compound & case & method & remark & donor level (+/0) above Ev [eV] \\
\hline
Y_i in a-SiOCN:H (11% H) & mean of per-cell minimum-energy sites & HSE06 on r²SCAN geometries & not checked against measurements; the glass is a bond-switching model; charge or spin leaves the guest in some cells & 4.06 \\